Simulation summary

Ga5Pd4Y2 in Fmmm, No. 69 by r²SCAN → average Bader volume per Y atom 16.1 Å3, average Bader volume per Pd atom 20.7 Å3, average Bader volume per Ga atom 16.7 Å3
Co6MoNb in Pmm2, No. 25 by r²SCAN → average Bader volume per Nb atom 12.7 Å3, average Bader volume per Mo atom 13.8 Å3, average Bader volume per Co atom 11.8 Å3
Ga4Pt2Sc3 in C2/m, No. 12 by r²SCAN → average Bader volume per Sc atom 11.0 Å3, average Bader volume per Pt atom 25.5 Å3, average Bader volume per Ga atom 17.7 Å3
Sr2As3 in Pnna, No. 52 by r2SCAN+rVV10 → average Bader volume per Sr atom 19.4 Å3, average Bader volume per As atom 31.6 Å3
NaB12CP in Ima2 by r²SCAN → average Bader volume per Na atom 7.3 Å3, average Bader volume per B atom 7.1 Å3, average Bader volume per C atom 13.2 Å3, average Bader volume per P atom 15.5 Å3
AgCrSe2O6 in Pna2_1, No. 33 by r2SCAN+U → average Bader volume per Ag atom 18.2 Å3, average Bader volume per Cr atom 7.7 Å3, average Bader volume per Se atom 13.8 Å3, average Bader volume per O atom 14.0 Å3
Ba2AgGaS4 in P21/c by r2SCAN+rVV10 → average Bader volume per Ag atom 21.6 Å3, average Bader volume per Ba atom 26.2 Å3, average Bader volume per Ga atom 12.4 Å3, average Bader volume per S atom 29.3 Å3
TiNbRh2 in P4/mmm by r²SCAN → average Bader volume per Ti atom 8.8 Å3, average Bader volume per Nb atom 14.6 Å3, average Bader volume per Rh atom 18.7 Å3